Computed values

Compound  System  Theory  Remark  Quadrupole coupling C_Q of ¹⁷O [MHz]
amorphous indium-gallium oxide (1:2 In:Ga)  O atom (bonded to 1 In and 2 Ga; 2.84 Å from the defect) at an O vacancy holding one H (charge +1; as H on metal; the missing O was bonded to 4 Ga; nearest metals Ga at 1.8 Å, Ga at 2.0 Å, Ga at 2.2 Å, Ga at 2.2 Å and Ga at 3.3 Å)  HSE06 on r2SCAN geometries  such values missed their lab check; a learned potential made the glass  5.14
amorphous-phase InGaZnO$_4$  O atom (bonded to 2 In and 2 Zn; to 2 In and 1 Zn without the defect; 2.40 Å from the defect) at interstitial H (charge -1; as H on metal; nearest metals Zn at 1.7 Å, Zn at 1.8 Å, In at 2.2 Å, Zn at 2.5 Å and In at 3.2 Å)  LAK on r2SCAN geometries  such values missed their lab check; a learned potential made the glass; usually not the lowest form at this charge  -3.86